Simulation summary

When MoSi2 (C11b) (212) twin boundary is calculated with DFT-r2SCAN, the shortest Mo-Mo contact is 2.87 Å, the minimum Mo-Si internuclear distance is 2.42 Å and the shortest Si-Si contact is 2.37 Å. We ran DFT-r2SCAN on the (30-31) twin boundary of MoP with the WC structure and found that its shortest Mo-Mo contact is 2.95 Å, its minimum Mo-P internuclear distance is 2.38 Å and its shortest P-P contact is 2.12 Å.